rev-vdW-DF2 predicts that the reaction Mo((CH3)3CN)2(NH)* → Mo((CH3)3CN)(NH)* + (CH3)3CN* on Mo/N-terminated β-Mo2N(001) (remark: this method missed its lab check; the program warned about an electronic state) has a forward activation barrier from the adsorbed reactant of 1.14 eV. optB88-vdW//rev-vdW-DF2 predicts that the reaction Mo(EtCp)* → Mo(cyclo[C(CH2CH2)CHCHCHCH])* + H* on Mo(110) (remark: the same calculation in rev-vdW-DF2 missed its lab check) has a forward activation barrier from the adsorbed reactant of 0.76 eV. rev-vdW-DF2 gives the reaction Rh(CH2CHCH2)2* → Rh(CH2CHCH2)(CH2CHCH)* + H* on Si-terminated MnP-type RhSi(011) (axes b < a < c) (remark: this method missed its lab check) a forward activation barrier from the adsorbed reactant of 0.75 eV. r2SCAN+rVV10//rev-vdW-DF2 predicts that the reaction AlH(CH3CH(CH3)O)* → Al(CH3CH(CH3)O)* + H* on Al-terminated γ-TiAl(110) (remark: the same calculation in rev-vdW-DF2 missed its lab check; the slab's lower magnetic state isn't used) has a forward activation barrier from the adsorbed reactant of 0.51 eV. optB88-vdW//rev-vdW-DF2 predicts that the surface reaction BBB_ads → B2_ads + B_ads on single-crystal Ru(10-15) (remark: the same calculation in rev-vdW-DF2 missed its lab check) has a forward activation barrier from the adsorbed reactant of 0.62 eV. RPBE//rev-vdW-DF2 predicts that the reaction Co(CH3CH(CH2)CH3)Cl* → Co(CH3C(CH2)CH3)Cl* + H* on Al/Co-terminated CoAl(110) (remark: the program warned about an electronic state; the barrier may be too low, as DFT didn't follow the whole path; the saddle is mainly another motion than the bond's breaking) has a forward activation barrier from the adsorbed reactant of 0.21 eV. RPBE//rev-vdW-DF2 gives the reaction CuI* → Cu* + I* on Al-terminated θ-CuAl2(001) precovered with 10.9 Al per nm² (in-plane cell area 1.46 nm²) (remark: an adsorbed state may be short-lived; it may split as it lands; the saddle has no imaginary mode on a rigid slab) a forward activation barrier from the adsorbed reactant of 0.29 eV. RPBE//rev-vdW-DF2 gives the surface reaction CH₃N_ads → CH₃_ads + N_ads on single-crystal Ir(111) a forward activation barrier from the adsorbed reactant of 1.82 eV. RPBE//rev-vdW-DF2 predicts that the surface reaction CH₃C(O)CHCCH₂_ads → CH₃C(CH)O_ads + CH₂C_ads on NiSi₂(111), Si termination has a forward activation barrier from the adsorbed reactant of 1.38 eV and an energy of the activated complex relative to the reactant in the gas phase of -0.16 eV. optB88-vdW//rev-vdW-DF2 predicts that loss of one H atom from adsorbed CH₂CHCH₂ to the surface, forming CH₂CHCH* and H*, on Si-terminated CoSi₂(111) (remark: the same calculation in rev-vdW-DF2 missed its lab check; the barrier may be too low, as DFT didn't follow the whole path) has a forward activation barrier from the adsorbed reactant of 0.83 eV. r2SCAN+rVV10//rev-vdW-DF2 gives the reaction HCl* → Cl* + H* on Al/Ir-terminated IrAl(110) (remark: the same calculation in rev-vdW-DF2 missed its lab check; the saddle is mainly another motion than the bond's breaking) a forward activation barrier from the adsorbed reactant of 0.01 eV and an energy of the activated complex relative to the reactant in the gas phase of -0.27 eV. optB88-vdW//rev-vdW-DF2 gives the reaction TiCpCl3* → Ti(cyclo[CCHCHCHCH])Cl3* + H* on Si-terminated C49-TiSi2(021) (axes a < c < b) (remark: the same calculation in rev-vdW-DF2 missed its lab check; further bonds break past the saddle) a forward activation barrier from the adsorbed reactant of 0.91 eV and an energy of the activated complex relative to the reactant in the gas phase of 0.37 eV. RPBE//rev-vdW-DF2 predicts that the reaction CH3C(CH2)CH3* → CH3C(CH)CH3* + H* on Rh(111) has a forward activation barrier from the adsorbed reactant of 0.45 eV and an energy of the activated complex relative to the reactant in the gas phase of 0.48 eV. RPBE//rev-vdW-DF2 predicts that surface decomposition of SiF₃N(CH₃)₂* to SiF₂N(CH₃)₂* + F* on the Si termination of tetragonal-phase MoSi₂(112) (remark: the reactant is unbound in this method, so this means little) has a forward activation barrier from the adsorbed reactant of 0.73 eV. RPBE//rev-vdW-DF2 gives the surface reaction HCHO_ads → CH₂_ads + O_ads on single-crystal Cu(111) (remark: the reactant is unbound in this method, so this means little) a forward activation barrier from the adsorbed reactant of 1.37 eV. optB88-vdW//rev-vdW-DF2 gives the surface reaction HCOOH_ads → COOH_ads + H_ads on single-crystal Co(0001) (remark: the same calculation in rev-vdW-DF2 missed its lab check; the barrier may be far too high, as the path may not begin at the reactant's lowest pose) a forward activation barrier from the adsorbed reactant of 0.48 eV and an energy of the activated complex relative to the reactant in the gas phase of -0.21 eV. r2SCAN+rVV10//rev-vdW-DF2 gives loss of one N atom from adsorbed CCN to the surface, forming C2* and N*, on Si-terminated TaSi₂(10-12) (remark: the same calculation in rev-vdW-DF2 missed its lab check; the surface itself rearranges) a forward activation barrier from the adsorbed reactant of 1.33 eV. r2SCAN+rVV10//rev-vdW-DF2 gives the reaction P2* → 2 P* on Si-terminated tetragonal WSi2(112) (remark: the same calculation in rev-vdW-DF2 missed its lab check; the surface itself rearranges) a forward activation barrier from the adsorbed reactant of 0.43 eV. optB88-vdW//rev-vdW-DF2 predicts that the reaction Ir(cod)* → Ir(cyclo[CCH2CH2CHCHCH2CH2CH])* + H* on Si-terminated IrSi(011) (axes b < a < c) (cod: 1,5-cyclooctadiene) (remark: the same calculation in rev-vdW-DF2 missed its lab check) has a forward activation barrier from the adsorbed reactant of 1.58 eV. RPBE//rev-vdW-DF2 predicts that the surface reaction Al(CH₃)F_ads → Al(CH₃)_ads + F_ads on single-crystal W(110) has a forward activation barrier from the adsorbed reactant of 0.42 eV. r2SCAN+rVV10//rev-vdW-DF2 gives the reaction Si(CH3)(OCH(CH2N(CH3)2)(CH3))* → SiOCH(CH2N(CH3)2)(CH3)* + CH3* on Ni(111) (remark: the same calculation in rev-vdW-DF2 missed its lab check) a forward activation barrier from the adsorbed reactant of 1.06 eV. optB88-vdW//rev-vdW-DF2 gives the reaction SiH3Cl* → SiH3* + Cl* on Si-terminated TiSi(210) (axes b < c < a) (remark: the same calculation in rev-vdW-DF2 missed its lab check) a forward activation barrier from the adsorbed reactant of 0.04 eV and an energy of the activated complex relative to the reactant in the gas phase of -1.30 eV. optB88-vdW//rev-vdW-DF2 predicts that the reaction ScBr3* → ScBr2* + Br* on Al/Sc-terminated Al3Sc(111) (remark: the same calculation in rev-vdW-DF2 missed its lab check) has a forward activation barrier from the adsorbed reactant of 0.81 eV and an energy of the activated complex relative to the reactant in the gas phase of -2.48 eV. rev-vdW-DF2 predicts that the reaction TaH* → Ta* + H* on N-terminated ε-TaN(10-11) (remark: this method missed its lab check) has a forward activation barrier from the adsorbed reactant of 0.66 eV.